Computed values

one-shot HSE06 on r2SCAN+rVV10 orbitals and geometries predicts that a free-standing (111) film of 3 cation layers cut from polar orthorhombic (Pca21) HfO2 (polar axis c, with 1 × (F⁻ added on the positive face and O replaced by F on the negative face) per 45 Å² cell) (remark: this method missed its lab check; the k-mesh can miss a band edge) has an IE from the bulk valence band edge (P⁺ face) of 8.67 eV and a depth of the bulk valence band maximum below the vacuum level of the negative polar face of 8.12 eV.
one-shot HSE06 on r2SCAN+rVV10 orbitals and geometries predicts that a polar o-phase (Pca21) ZrO2 (111) film with 5 layers of metal ions and vacuum on both sides (polar axis c, with 3 NH3 taken up on each face per 46 Å² cell) (remark: not checked against measurements; sensitive to the arrangement of H; the k-mesh can miss a band edge) has an ionization potential (IP) on the positive-polarization side of 3.88 eV and an IP on the negative side of the polarization of 5.19 eV.
r2SCAN+rVV10 predicts that a free-standing (011) slab of monoclinic (P21/c) Hf0.5Zr0.5O2 with 8 cation layers (Hf and Zr in alternate planes, with 1 × (O replaced by 2 F) on each face per 38 Å² cell) (remark: not checked against measurements; the k-mesh can miss a band edge) has a surface ionization potential on the side where the vacuum level lies higher of 8.24 eV, an ionisation potential referenced to the lower of the two faces' vacuum levels of 8.20 eV, a χ (face with higher E_vac) of 3.89 eV, an EA (lower-vacuum-level face) of 3.86 eV and a calculated band gap (counting any surface states) of 4.34 eV.